Crystal  Case  Functional  Remark  lg(k/s⁻¹) for passage over the barrier from the adsorbed state at 300 °C  lg(k/s⁻¹) for passage over the barrier from the adsorbed state at 400 °C
α-cristobalite SiO₂(101) at a hydroxyl coverage of 4.9 nm⁻² (one OH per silanol Si)  reaction O-Ti(C5H5)(NMe2)2* + H2O → O-Ti(C5H5)(NMe2)(OH)* + HNMe2 (co-reactant's ligand exchange; following O-H* + TiCp(NMe2)3 → O-Ti(C5H5)(NMe2)2* + HNMe2; the grafted Ti is bonded to one O of the surface), 1.63 nm² surface cell  transition-state theory on r2SCAN+rVV10  this method missed its lab check on barriers; a higher saddle may lie on the way; a lower path may exist  6.3  7.3